Simulation summary

wurtzite OZn, v$_{\mathrm{O}}$-Li$_{\mathrm{Zn}}$ associate, charge 0, spin 1/2, about Cs symmetry, nucleus: Zn with 3 O at 1.94 to 1.95 Å, with the most spin, mean of 2 alike; DD-PBE0 on HSE06 geometries (remark: this charge is never the stable one); ⁶⁷Zn quadrupolar coupling constant C$_{Q}$ 36.9 MHz; net spin within the atom's Voronoi cell 0.198 electrons